[hybrid DFT (HSE06)] FeCo2Pd5 (Cmmm, no. 65) (remark: doubtful: it includes the strain energy of another functional's geometry): formation energy = -0.32 eV atom⁻¹
[PET-OMat-S (machine-learned potential)] ZrTiFe2Ir2In2 (P-4m2): formation energy = -0.34 eV atom⁻¹
[hybrid DFT (HSE06)] TaMoO5 (Pmma, no. 51) (remark: doubtful: it includes the strain energy of another functional's geometry): formation energy = -2.26 eV atom⁻¹
[MACE-MPA-0 (machine-learned potential)] EuSrTi2O6 (I-42m): formation energy = -3.30 eV atom⁻¹
[HSE06+D3(BJ)] SbPSe (P4/nmm, no. 129): formation energy = 0.16 eV atom⁻¹
[SCAN+rVV10] In2Al4AsPSb4 (Cm) (remark: doubtful: it includes the strain energy of another functional's geometry): formation energy = -0.20 eV atom⁻¹
[DFT (r2SCAN)] Mn8Ge (I4/mmm, no. 139) (remark: doubtful: a missing or small moment may come from starting with too little spin, or none): formation energy = 0.42 eV atom⁻¹
[DFT (LDA)] UNi2P2 (P4/nmm, no. 129): formation energy = -0.80 eV atom⁻¹
[PET-OMAD-S (machine-learned potential)] WTa3Te8 (P-6m2) (remark: doubtful: it includes the strain energy of another functional's geometry): formation energy = -0.27 eV atom⁻¹
[HSE06+D3(BJ)] WTa2S4Se2 (P3m1, no. 156) (remark: doubtful: it includes the strain energy of another functional's geometry): formation energy = -1.02 eV atom⁻¹
[DFT (LDA)] Au4Ag4Ge (I4/mmm) (remark: doubtful: it includes the strain energy of another functional's geometry): formation energy = 0.01 eV atom⁻¹
[MACE-MPA-0 (machine-learned potential)] Zr4NO (I41md, no. 109): formation energy = -1.54 eV atom⁻¹